Simulation summary

formula & system & theory & density of electronic states g(E) within roughly 0.2 eV on either side of the Fermi level [states/eV per atom] \\
\hline
Ga2SeTe2 & sheet & DFT-LDA & 0.406 \\